DFT results

formula & space group & functional & VB1–VB2 splitting [eV] \\
\hline
Ca4PCl5 & C2/m & r²SCAN+rVV10 & 0.57 \\
K2Pb(OH)6 (potassium hexahydroxyplumbate) & R-3 & r2SCAN meta-GGA & 0.00 \\
C6H3Br3N2 & Pca21 & r²SCAN+rVV10 & 0.00 \\
KH5P2O8 & P21/c & r2SCAN meta-GGA & 0.00 \\